F diffusion along the Si-terminated 3C-SiC(111)/Ir(111) coincidence interface (matched at 4:3 surface cells, rotated by 30°, SiC strained by 1.9% and 1.9%) was studied in DFT (PBEsol) (remark: the same calculation in r2SCAN missed its lab check; an idealized interface), where its migration barrier of the pair of substitutional F and a vacancy on Ir sites (along [-101]) equals 3.01 eV, its migration barrier of the pair of substitutional F and a vacancy on Ir sites (along [1-21]) equals 3.01 eV, its migration barrier of the interstitial F (along [-101]) equals 0.66 eV and its migration barrier of the interstitial F (along [1-21]) equals 0.66 eV.